DFT results

Ga<sub>5</sub>NAs<sub>3</sub>Sb (space group R3m) | r2SCAN | electronic density of states near the Fermi level (within about 0.2 eV): 0.072 states/eV per atom
BaSrIn<sub>4</sub>O<sub>8</sub> (space group Pm), P = 12 GPa | PBEsol | hole effective mass (harmonic mean over directions): 1.354 m_e
anti-ThCr2Si2-type Dy<sub>2</sub>BiO<sub>2</sub>, P = 2.5 GPa | HSE06 | calculated energy band gap: 0.00 eV; vs lab value: Dy2BiO2 (ThCr2Si2 type, I4/mmm) at ambient pressure: band gap 0 eV (a metal, no gap)
Y4PtAl3 (space group Pmm2), -1.5% biaxial strain in the (010) plane | r2SCAN | unit-cell edge length a: 3.831 Å | cell parameter along the b axis: 4.459 Å | c lattice constant: 11.12 Å | volumetric mass density: 5.520 g cm⁻³ | avg. NN distance r<sub>NN</sub>: 2.863 Å | d<sub>min</sub>(Al–first shell): 2.707 Å
SrAu2GeO4 (space group I222) | r2SCAN | volume: 16.3 A^3/atom
C<sub>10</sub>H<sub>10</sub>F<sub>6</sub>BrN<sub>2</sub>P (space group C2/m) | rVV10 | calculated energy band gap: 3.99 eV
BaIrAlO6 (space group P-31c) | SevenNet-0 (machine-learned potential) | volume: 14.7 A^3/atom
MnCo (space group P4/mmm) | PBEsol (remark: not the ground state) | spin polarization around the Fermi energy: 27.53 %
InTaO<sub>4</sub> (space group C2) | PBEsol | energy difference ΔE with respect to the P2/c ordered configuration: 39.37 meV per atom
Zr<sub>3</sub>In<sub>2</sub>Ga (space group P4/mmm) | r2SCAN | electronic density of states near the Fermi level (within about 0.2 eV): 0.590 states/eV per atom
Ti<sub>5</sub>Co<sub>4</sub>Al (space group P4/mmm), (110) biaxial strain, ε = -3% | mBEEF (remark: doubtful) | electronic density of states near the Fermi level (within about 0.2 eV): 0.613 states/eV per atom
ZrTa2Al4 (space group I4/mmm) | SG4 | spectral reflectance at 589 nm: 53.00 % | refractive index n (λ = 589 nm): 3.474 | optical extinction coefficient at a wavelength of 589 nm: 3.090 | refractive index n (λ = 193 nm): 1.683 | optical extinction coefficient at a wavelength of 193 nm: 2.823
Li2MoO4 (space group Fd-3m) | AM05 (remark: doubtful) | hole effective mass (harmonic mean over directions): 1.711 m_e
Pb4Sn3S2Te5 (space group Cm) | MACE-MPA-0 (machine-learned potential) | volume: 32.2 A^3/atom
MgMn2Hg2Te5 (space group Cm) | WC | electron effective mass m*: 0.05 m_e
GeCl<sub>3</sub>F<sub>3</sub>Si (space group C2/m), P = 4 GPa | HSE06+D3 | electron effective mass m*: 0.72 m_e